Calculations on rhombohedral AlB2GaO6 [R-3, #148] with r2SCAN yield a rigidity modulus of 134 GPa and a Young's modulus of 334 GPa. Calculations on tetragonal O2Te [I4_1/a, #88] with r²SCAN+rVV10 yield a rigidity modulus of 25 GPa and a Young's modulus of 63 GPa. Measurements on O2Te (P41212) find a Young's modulus of 45 GPa. Measurements on O2Te (paratellurite, P41212) find a shear modulus of 20.4 GPa (298 K, isotropic average). With r²SCAN+rVV10, we obtain for orthorhombic IrOsSSbSeTe [Pca2_1, #29] a rigidity modulus of 102 GPa and a Young's modulus of 253 GPa. With r2SCAN, we obtain for hexagonal S4V3 [P6_3/m, #176] a rigidity modulus of 47 GPa and a Young's modulus of 111 GPa. With r2SCAN, we obtain for PbCd2HfO6 [R3] a rigidity modulus of 46 GPa and a Young's modulus of 125 GPa. Calculations on tetragonal HgRaTe2 [I4/mcm, #140] with r²SCAN+rVV10 yield a rigidity modulus of 13 GPa and a Young's modulus of 33 GPa. Calculations on cubic Cu4Po4Ti [P-43m, #215] with r2SCAN yield a rigidity modulus of 19 GPa and a Young's modulus of 50 GPa. Calculations on rhombohedral SeTe3W3 [R-3, #148] with r²SCAN+rVV10 yield a rigidity modulus of 18 GPa and a Young's modulus of 47 GPa. With r2SCAN, we obtain for rhombohedral N2TiW [R3m, #160] a rigidity modulus of 192 GPa and a Young's modulus of 482 GPa. With r²SCAN+rVV10, we obtain for trigonal BrO9Pb2Sb3 [P-3, #147] a rigidity modulus of 19 GPa and a Young's modulus of 51 GPa. With r2SCAN, we obtain for trigonal AlGa2Ni2 [P-3m1, #164] a rigidity modulus of 83 GPa and a Young's modulus of 209 GPa. With r2SCAN, we obtain for LaWB4 [Pbam] a rigidity modulus of 177 GPa and a Young's modulus of 411 GPa. With r2SCAN, we obtain for full-Heusler Co2ScSi a rigidity modulus of 99 GPa and a Young's modulus of 248 GPa. With r2SCAN, we obtain for cubic C27Ta26Th [Fm-3m, #225] a rigidity modulus of 208 GPa and a Young's modulus of 513 GPa. Calculations on hexagonal InRh2Th [P6_3/mmc, #194] with r2SCAN yield a rigidity modulus of 31 GPa and a Young's modulus of 86 GPa. With r2SCAN, we obtain for monoclinic IrRuSb2Te2 [P2_1/c, #14] a rigidity modulus of 79 GPa and a Young's modulus of 193 GPa. With r2SCAN, we obtain for cubic Pt3Tm [Pm-3m, #221] a rigidity modulus of 84 GPa and a Young's modulus of 221 GPa. With r²SCAN+rVV10, we obtain for orthorhombic HI2Na3 [Pnma, #62] a rigidity modulus of 10 GPa and a Young's modulus of 26 GPa. Calculations on Sn3Si2O(PO4)6 [R-3] with r2SCAN yield a rigidity modulus of 47 GPa and a Young's modulus of 113 GPa. Calculations on orthorhombic Ba2HO2Pd [Immm, #71] with r²SCAN+rVV10 yield a rigidity modulus of 43 GPa and a Young's modulus of 111 GPa. Calculations on triclinic CaMo3S4 [P-1, #2] with r²SCAN+rVV10 yield a rigidity modulus of 45 GPa and a Young's modulus of 114 GPa. With r2SCAN, we obtain for tetragonal La2O4Sr [I-42d, #122] a rigidity modulus of 30 GPa and a Young's modulus of 83 GPa. With r2SCAN, we obtain for chalcopyrite CuGaSe2 [I-42d, #122] a rigidity modulus of 32 GPa and a Young's modulus of 84 GPa. With r2SCAN, we obtain for orthorhombic As2Si a rigidity modulus of 13 GPa and a Young's modulus of 32 GPa. Calculations on HfNi3 [P63/mmc] with r2SCAN yield a rigidity modulus of 86 GPa and a Young's modulus of 226 GPa. With r2SCAN, we obtain for SrLaAlO4 [Cmcm] a rigidity modulus of 90 GPa and a Young's modulus of 227 GPa. With r2SCAN, we obtain for FeNiSb [F-43m] a rigidity modulus of 49 GPa and a Young's modulus of 129 GPa. With r2SCAN, we obtain for monoclinic CaMgO6TaY [Pc, #7] a rigidity modulus of 87 GPa and a Young's modulus of 222 GPa. Calculations on orthorhombic BrIn [Cmcm, #63] with r²SCAN+rVV10 yield a rigidity modulus of 10 GPa and a Young's modulus of 25 GPa. Calculations on Mn2AlB [P63/mmc] with r2SCAN yield a rigidity modulus of 88 GPa and a Young's modulus of 206 GPa. Calculations on rhombohedral PtTe2 [R-3m, #166] with r²SCAN+rVV10 yield a rigidity modulus of 19 GPa and a Young's modulus of 49 GPa. Calculations on orthorhombic K3O4Ta [Pnma, #62] with r2SCAN yield a rigidity modulus of 18 GPa and a Young's modulus of 47 GPa.